First-principles data

P2 Pd1 (space group C2/c), carriers: electrons | a model fitted to full electron-phonon transport (PBEsol, on bands fitted to HSE06's, with spin-orbit coupling) | best power factor with electrons, as a mean over directions, by a model fitted to full matrix elements 57 μW/(cm K²)